First-principles data

[r2SCAN] B₂TiW (space group Amm2, orthorhombic): volume per atom = 10 Å^3/atom